We ran HSE06@PBE on ordered Ge$_{0.5}$Si$_{0.5}$O$_{2}$ (space group P2$_{1}$/c) and found that its calculated minimum direct band gap is 4.553 eV.